clean (0001) facet of Ru, reaction Hf(NMe2)4 → Hf(NMe2)3* + NMe2* (Hf(NMe2)4 = tetrakis(dimethylamido)hafnium) at a full inhibitor layer of butanoic acid (bound by nPrCOOH → C4H7O2* + ½ H2; 6.3 per nm²), at a gas pressure of 10 Pa, in a 1.57 nm² simulation cell by transition-state theory on optB88-vdW//r2SCAN+rVV10 (remark: not checked against measurements; a structure isn't fully relaxed; a surface atom is drawn up, over an unknown barrier; from a constrained structure, not a true saddle; the final products' energy is unknown; the inhibitors move aside, over an unknown barrier; with estimated vibrations) -> lg(r_net / s⁻¹) per site, competing pathways excluded, T = 150 °C -80.7, lg(r_net / s⁻¹) per site, competing pathways excluded, T = 250 °C -66.6, lg(r_net / s⁻¹) per site, competing pathways excluded, T = 350 °C -56.9
uncovered (0001) face of cobalt, surface Co atom (bonded to 9 Co, and to S of the adsorbate; 0.1 Å above the adsorbate-free surface's top heavy atom; one of 2 alike) beside reacted MeSH (split into CH3S (on Co) and H (on Co)), surface coverage 1.19 nm⁻² by r2SCAN ΔSCF on r2SCAN+rVV10 geometries (remark: its lab check passed, but had no case like this; its calibration, in a metal, may not carry over; other products may be lower; about the mean of a spin-split line) -> Co 2p3/2 core-level binding energy (CLBE, Fermi-level reference, aligned to one measured peak) 778.31 eV
reaction Ta((CH3)3CN)(N(CH3)2)3* → Ta(N(CH3)2)3* + (CH3)3CN* on Al-terminated Al3Ta(110) by RPBE//rev-vdW-DF2 (remark: the reactant is unbound in this method, so this means little) -> activation energy from the adsorbed reactant 1.59 eV
Si(111), with one F on each top Si atom, etch step (*Si)3Si• + CF4(g) → (*Si)3SiF + CF3(g) (the dangling bond taking F from CF4), 1.15 nm² cell by HSE06-D3(BJ)//r2SCAN+rVV10 (remark: this method missed its lab check on barriers; semilocal DFT tends to lower or remove radicals' barriers) -> E_a from the adsorbed state 1.41 eV, saddle-point energy relative to the separated reactants 1.29 eV, E_a,rev (from the adsorbed products) 1.44 eV, overall energy barrier, desorption included (largest energy rise from any state to any later state) 1.41 eV
Ge (Fd-3m) substitutionally doped with 1.4×10²¹ cm⁻³ Tl (3.12 at.%), neutral dopants arranged periodically, fixed undoped r2SCAN cell, without spin-orbit interaction, E_c evaluated at L by DFT (r2SCAN) (remark: not checked against measurements) -> root-mean-square matrix element for hole scattering by dopants, multiplied by the cell volume, at wavevector transfer 0.78 Å⁻¹ and 0.40 eV from the band edge 140 eV Å³
abstraction ScBr3(g) + H(g) → ScBr2(g) + HBr(g) by ωB97X-D3(BJ) -> distance between the newly bonded H and Br atoms in the second product 1.42 angstrom, BO_Mayer(H–Br) of the new bond in product 2 0.99
aqueous conversion of [Cu(C2HO4)(H2O)2] (seesaw, singlet, ligand bound by 2 carboxyl O, protonated at carboxyl O) to [Cu(C2HO4)(H2O)2] (T-shaped, singlet, ligand bound by 1 carboxyl O, protonated at carboxyl O), ligand, in any protonation state: oxalate by ωB97M-V/SMD//B3LYP-D4 with 12 explicit outer waters and a learned potential's vibrations (remark: not checked against measurements; unsure by about 10 kJ/mol) -> standard ΔG at 25 °C 24.0 kJ mol⁻¹
fcc Cu(100) roughened by a half-monolayer strip of its own atoms between two straight steps, terraces ~12.6 Å wide, 64 Å² lateral cell by PBEsol + Boltzmann transport (remark: the same calculation in r2SCAN missed its lab check) -> complement of the specularity parameter, 1 - p (0 for specular scattering) 0.268, ⟨Δρ·d⟩ per surface, average over current directions, thick film 3.07 μΩ cm nm, (ρ − ρ_bulk)·t per surface of a thick film (current along [011], ∥ steps) 1.41 μΩ cm nm, Δρ·d per surface (thick-film limit, current along [01-1], across the steps) 4.72 μΩ cm nm
Pt_2 cluster on the clean m-HfO2(-111) surface, lowest-energy isomer identified, without surface reaction by r2SCAN+rVV10 (remark: this method missed its lab check; a lower structure may have been missed) -> ΔE per atom relative to bulk metal 2.23 eV, binding energy per atom relative to free atoms (positive = bound) 3.88 eV
gaseous RhCp(C2H4)(CO), name: carbonyl(cyclopentadienyl)(ethylene)rhodium by ωB97M-V without VV10//ωB97X-D3(BJ) -> dipole moment 1.73 D
disordered RuO2 adlayer on Ru(0001) with surface OH coverage of 3.8 per nm² (model of native RuOx on Ru), reaction O-[C4H12NSi]* + MoCl5 → O-MoCl4* + [C4H12NSi]Cl at a full inhibitor layer of bis(dimethylamino)dimethylsilane (bound by SiMe2(NMe2)2 + H* → SiC4H12N* + C2H7N; 1.9 per nm²), simulation cell cross-section 1.57 nm² by optB88-vdW//r2SCAN+rVV10 (remark: not checked against measurements; a structure isn't fully relaxed; from a constrained structure, not a true saddle; its electronic state is in doubt; one patch of a glass that a learned potential made; the adsorbed precursor is ionized, so this holds only at about one per cell; the true top may be higher) -> activation barrier relative to the adsorbed state 2.69 eV
single gas-phase pair of neutral Tc and In atoms, lowest state found, head-on (180° c.m. scattering), c.m. energies by scalar-relativistic Hartree-Fock (remark: not checked against measurements) -> apsis of the collision at 1 eV 2.395 angstrom, apsis of the collision at 3 eV 2.114 angstrom, apsis of the collision at 10 eV 1.816 angstrom, apsis of the collision at 30 eV 1.538 angstrom, apsis of the collision at 100 eV 1.215 angstrom, apsis of the collision at 300 eV 0.943 angstrom
zinc-blende ZnS(110), with one H2S for each top Zn, a third of them split into SH and H, band of the torsion of SH bonded to Zn (mixed with the bend of SH bonded to three Zn; the higher in wavenumber of 2 such; one mode per cell), 1.2 nm² cell by r2SCAN+rVV10 -> vibrational frequency in the harmonic approximation 468 cm^-1, harmonic wavenumber with deuterium substituted for hydrogen 340 cm^-1
BAs (boron monoarsenide) (F-43m, #216), substitutional Si solute on the As site at a coherent (111) twin boundary, polar rotation twin boundary, defect charge -1, with respect to the same defect in the bulk on the lower-energy side by HSE06 on r2SCAN geometries (VASP) (remark: not checked against measurements; uncertain by about 0.005 eV from the potential step across the fault) -> E_seg (hexagonal stacking, 1.1 Å from the fault midplane toward the cation face) 0.006 eV, site energy at 1.7 Å from the fault center toward the anion face (cubic stacking) 0.022 eV, site energy ΔE in a cubic stacking environment, 3.8 Å from the centre of the planar defect towards the cation-terminated face -0.008 eV
one rhodium atom on an unsupported 1T-phase PtS2 monolayer with one sulfur vacancy on the upper side by HSE06+rVV10 on r2SCAN+rVV10 geometries (remark: not checked against measurements) -> energy barrier for penetration through the sheet from above, measured from the landing site 3.12 eV, permeation barrier through the sheet from the lower side, relative to the adsorption site where the atom lands 1.93 eV
InGaZnO4 (indium gallium zinc oxide) (P2/m, #10), F-Li pair (F_O–Li_Zn), Ga and Zn ordered in rows, charge +2, spin 1, on the O site with 3 In and 1 Zn at a mean 2.12 Å, about C1 symmetry, nucleus: Ga with 5 O at 1.87 to 2.11 Å, 1.91 Å from the atom with the most spin by hybrid DFT (HSE06) -> ⁶⁹Ga quadrupolar coupling constant C_Q -16.1 MHz, quadrupole asymmetry parameter 0.70, local spin population from Voronoi analysis -0.011 electrons, N_s↑ − N_s↓ in the atom's PAW sphere -0.005 electrons, p contribution to the site's PAW-sphere spin magnetisation -0.011 electrons, d contribution to the site's PAW-sphere spin magnetisation -0.001 electrons